Simulation summary

Formula & Space group & System & Theory & Remark & Result \\
\hline
BaYAgSSe2 & Cmcm & Bi substituting for Se, 1 in 12 & DD-r2SCANH & - & net spin moment of the cell 1 μB; largest spin moment on one atom 0.299 μB \\
15R-SiC & R3m & Ru substituting for Si (site 2 of 5), 1 in 20 & HSE06 & doubtful: it includes the strain energy of another functional's geometry & substitution energy 3.92 eV \\